Simulation summary

HSE run on Sc3InS6 (R3, No. 146) finished: electronic band gap at the HSE06 level = 2.40 eV